First-principles data

Crystal, Symmetry, Case, Method, Remark, Result
diamond cubic Si, Fd-3m, "Al on Si's site next to interstitial Ni, net spin 1 μB at charge 0 and 0 μB at charge -1", DFT (r2SCAN), such values missed their lab check, "relaxation energy in charge state 0, from the equilibrium geometry of charge state -1 0.09 eV; S (q = 0, from the q = -1 geometry) 8.8; effective mode energy in charge state 0, one-dimensional 0/-1 configuration coordinate 10 meV; relaxation energy in charge state -1, from the equilibrium geometry of charge state 0 0.09 eV; S (q = -1, from the q = 0 geometry) 8.7; effective mode energy in charge state -1, one-dimensional 0/-1 configuration coordinate 11 meV"
wurtzite AlN, P63mc, "B on Al's site next to interstitial H, net spin 1 μB at charge 0 and 0 μB at charge -1, in a metastable form at charge 0", HISS, one charge is never the lowest (negative U); such values missed their lab check, "relaxation energy in charge state 0, from the equilibrium geometry of charge state -1 0.91 eV; S (q = 0, from the q = -1 geometry) 13; effective mode energy in charge state 0, one-dimensional 0/-1 configuration coordinate 63 meV; relaxation energy in charge state -1, from the equilibrium geometry of charge state 0 0.93 eV; S (q = -1, from the q = 0 geometry) 13; effective mode energy in charge state -1, one-dimensional 0/-1 configuration coordinate 66 meV"
4H-SiC, -, "pair made of the carbon vacancy and a hydrogen interstitial defect, C_h site, net magnetic moment 0 μB at q = +3 and 1 μB at q = +2, not the lowest-energy form but a metastable one at q = +3", DD-r2SCAN, one charge is never the lowest (negative U); such values missed their lab check, "relaxation energy in charge state +3, from the equilibrium geometry of charge state +2 0.67 eV; relaxation energy in charge state +2, from the equilibrium geometry of charge state +3 0.78 eV"
C-type Y2O3, -, "yttrium vacancy, on Y bonded to 6 O at 2.28 Å on average, magnetization 0 μB per cell at charge -1 and 1 μB per cell at charge -2, not the lowest-energy form at charge -1", DFT (r2SCAN), one charge is never the lowest (negative U); a lower electronic state was found; such values missed their lab check, "relaxation energy in charge state -1, from the equilibrium geometry of charge state -2 0.55 eV; S (q = -1, from the q = -2 geometry) 14; effective mode energy in charge state -1, one-dimensional -1/-2 configuration coordinate 24 meV; relaxation energy in charge state -2, from the equilibrium geometry of charge state -1 0.35 eV; S (q = -2, from the q = -1 geometry) 6.0; effective mode energy in charge state -2, one-dimensional -1/-2 configuration coordinate 26 meV"
Hf1 O4 Zr1, Pc, "germanium substituting for hafnium, spin magnetic moments of 1 and 0 μB in charge states -1 and -2, respectively", hybrid DFT (HSE06), one charge is never the lowest (negative U); such values missed their lab check, "relaxation energy in charge state -1, from the equilibrium geometry of charge state -2 1.28 eV; S (q = -1, from the q = -2 geometry) 26; effective mode energy in charge state -1, one-dimensional -1/-2 configuration coordinate 45 meV; relaxation energy in charge state -2, from the equilibrium geometry of charge state -1 1.26 eV; S (q = -2, from the q = -1 geometry) 27; effective mode energy in charge state -2, one-dimensional -1/-2 configuration coordinate 41 meV"
α-quartz SiO2, P3221, "Mg on Si's site next to a vacancy of O, net spin 0 μB at charge 0 and 1 μB at charge -1, in a metastable form at charge 0", hybrid DFT (HSE06), it has rearranged away from the named sites; such values missed their lab check, "relaxation energy in charge state 0, from the equilibrium geometry of charge state -1 2.36 eV; relaxation energy in charge state -1, from the equilibrium geometry of charge state 0 2.92 eV"
monoclinic ZrO2, P21/c, "tin substituting for zirconium, spin magnetic moments of 0 and 1 μB in charge states 0 and -1, respectively", hybrid DFT (HSE06), one charge is never the lowest (negative U); such values missed their lab check, "relaxation energy in charge state 0, from the equilibrium geometry of charge state -1 1.29 eV; S (q = 0, from the q = -1 geometry) 23; effective mode energy in charge state 0, one-dimensional 0/-1 configuration coordinate 52 meV; effective mode energy in charge state -1, one-dimensional 0/-1 configuration coordinate 41 meV"
anatase TiO2, I41/amd, "Co on Ti's site, net spin 2 μB at charge +1 and 1 μB at charge 0", hybrid DFT (HSE06), the same atoms are lower as another defect; from an extrapolated curve; such values missed their lab check, "relaxation energy in charge state +1, from the equilibrium geometry of charge state 0 1.21 eV; S (q = +1, from the q = 0 geometry) 32"
β-Si3N4, -, "pair made of boron substituting for silicon and oxygen substituting for nitrogen, on N bonded to 3 Si at 1.74 Å on average, magnetization 1 μB per cell at charge -1 and 0 μB per cell at charge -2, not the lowest-energy form at charge -1", DFT (r2SCAN), one charge is never the lowest (negative U); the pair isn't bound at some charges; such values missed their lab check, "relaxation energy in charge state -1, from the equilibrium geometry of charge state -2 1.71 eV; S (q = -1, from the q = -2 geometry) 32; effective mode energy in charge state -1, one-dimensional -1/-2 configuration coordinate 50 meV; relaxation energy in charge state -2, from the equilibrium geometry of charge state -1 1.65 eV; S (q = -2, from the q = -1 geometry) 25; effective mode energy in charge state -2, one-dimensional -1/-2 configuration coordinate 62 meV"
α-Al2O3, R-3c, "platinum substituting for aluminum, spin magnetic moments of 1 and 2 μB in charge states 0 and -1, respectively", HISS, such values missed their lab check, "relaxation energy in charge state 0, from the equilibrium geometry of charge state -1 1.76 eV; S (q = 0, from the q = -1 geometry) 31; effective mode energy in charge state 0, one-dimensional 0/-1 configuration coordinate 51 meV; relaxation energy in charge state -1, from the equilibrium geometry of charge state 0 1.86 eV; S (q = -1, from the q = 0 geometry) 35; effective mode energy in charge state -1, one-dimensional 0/-1 configuration coordinate 46 meV"
wurtzite GaN, P63mc, "F on N's site next to S on N's site, net spin 1 μB at charge +2 and 0 μB at charge +1", hybrid DFT (HSE06), one charge is never the lowest (negative U); the pair isn't bound at some charges; such values missed their lab check, "relaxation energy in charge state +2, from the equilibrium geometry of charge state +1 1.02 eV; S (q = +2, from the q = +1 geometry) 42; effective mode energy in charge state +2, one-dimensional +2/+1 configuration coordinate 22 meV; relaxation energy in charge state +1, from the equilibrium geometry of charge state +2 1.09 eV; S (q = +1, from the q = +2 geometry) 33; effective mode energy in charge state +1, one-dimensional +2/+1 configuration coordinate 30 meV"
diamond-cubic Ge, Fd-3m, K on Ge's site, DD-RSH-CAM, "an unsure finite-size correction; a charge may not be stable; not converged with the cell's size; unreliable, as a larger cell changes the relaxation energy greatly; this method missed its lab check on levels", relaxation energy for hole capture in charge state -2 0.18 eV